rock-salt ZnO [Fm3̄m] by DFT-LDA (remark: this method missed its lab check) → static dielectric constant ε_0 (at 0 K) 24.1
a shorted capacitor of wurtzite GaN (0001) between N-ended MoN(0001) electrodes, 8 cation planes thick, NiAs-type MoN strained to fit the film, abrupt single-domain model by RPBE on r2SCAN+rVV10 geometries (remark: not checked against measurements; an electrode reconstructed; carriers spilled into the film in r2SCAN+rVV10, so barriers and fields reflect a pinned band edge, not the interface) → out-of-plane E-field in the film (negative if depolarizing) 12.1 MV/cm
hydroxylated anatase TiO₂(001) surface (4.7 terminal OH/nm²), Cl atom (in Cl2Ti; bonded to Ti; accepting an H bond from O; one of 2 alike) of the adsorbed product of the step O-H* + O-TiCl3* → (O)2TiCl2* + HCl (earlier: TiCl4 binds at O-H and loses Cl as HCl), coverage 0.78 per nm² by PBEsol ΔSCF on r2SCAN+rVV10 geometries (remark: not checked against measurements; the real surface's full reconstruction is left out; the product may have lower forms) → chemical shift ΔE_b of the chlorine 2p3/2 binding energy relative to chlorine bonded to titanium in TiCl₄ vapour -1.61 eV
gaseous Mo(SiH3)(OH)Cl3 by ωB97X-D3(BJ) → dipole moment 3.11 D